Calculated properties

formula, space group, functional, result
LiSr3TaO6, "R-3c, no. 167", "r2SCAN, harmonic", ratio of the lowest phonon gap's upper edge to its lower (1 if there is no gap) by r2SCAN 1.13; top of the phonon spectrum by r2SCAN 754 cm⁻¹; lowest optical phonon at Γ (negative if imaginary) by r2SCAN 78 cm⁻¹; mean frequency of Sr's vibrations by r2SCAN 147 cm⁻¹; root-mean-square displacement of Sr along one axis at 298 K by r2SCAN 0.081 Å; root-mean-square displacement of Sr along one axis at 0 K by r2SCAN 0.0391 Å
MgMn2Bi2, "P-3m1, no. 164", DFT (r2SCAN), "hole mass in the heaviest direction 1.51 mₑ; holes' distance to the next band at their edge 0.00 eV; electrons' least distance to the next band, among the states near their edge 0.56 eV; holes' least distance to the next band, among the states near their edge 0.00 eV"
KTe, P63/mmc, DFT (r2SCAN), formation energy -1.0 eV per atom
Ag2AlBS4, "I-4, no. 82", DFT (PBEsol), "strongest infrared line 615 cm⁻¹; strength of the strongest infrared line 1159 km/mol per formula unit; strength per volume of all the infrared lines 20.81 km/mol per Å³; share of the strongest infrared line in the strength of all 38 %; highest vibration at Γ, without the longitudinal shift 615 cm⁻¹"
Ge9N8Se2S4, "Pma2, no. 28", DFT (r2SCAN), volume 18 Å³ per atom
TiNb8C8, P-31m, DFT (r2SCAN), density 7.38 g/cm³; energy above competing phases -5 meV/atom; cohesive energy 7.62 eV/atom; states at Fermi level 0.26 per eV per atom
LiSiBO4, "I-4, no. 82", r2SCAN+rVV10, static dielectric constant 6
ordered SeBr1.5Cl1.5, "P-1, no. 2", r2SCAN+D4, density 3.53 g/cm³; energy above competing phases 34 meV/atom